r2SCAN ΔSCF on r2SCAN+rVV10 geometries gives an N atom (in C2H6N; bonded to 2 C, and to Ti of the surface) of the adsorbed product of the step SiMe3(NMe2) → SiMe3* + NMe2* on clean TiN(100) (adsorption density 0.86 nm⁻²) (remark: its lab check passed, but had no case like this; the product may have lower forms) an initial-state part of the N 1s shift (relative to the substrate's own line) of -0.30 eV.